compound, symmetry, case, theory, interatomic distance of the most elongated Si-N neighbor pair at 0% strain in tension [angstrom], interatomic distance of the most elongated Si-N neighbor pair at 1% strain in tension [angstrom], interatomic distance of the most elongated Si-N neighbor pair at 2.5% strain in tension [angstrom], interatomic distance of the most elongated Si-N neighbor pair at 5% strain in tension [angstrom], interatomic distance of the most elongated Si-N neighbor pair at 7.5% strain in tension [angstrom], interatomic distance of the most elongated Si-N neighbor pair at 10% strain in tension [angstrom]
orthorhombic disilicon dinitride oxide, No. 36, "sinoite structure, axes c < b < a, in tension along [010], other stresses relaxed", r²SCAN, 1.728, 1.732, 1.739, 1.751, 1.766, 1.783